DFT results

r²SCAN+U predicts that Cs₂NiAtO₆ in No. 12 has a Bader partial charge averaged over Cs sites of 0.90 e, a Bader partial charge averaged over Ni sites of 1.38 e, a Bader partial charge averaged over At sites of 3.16 e and a Bader partial charge averaged over O sites of -1.06 e.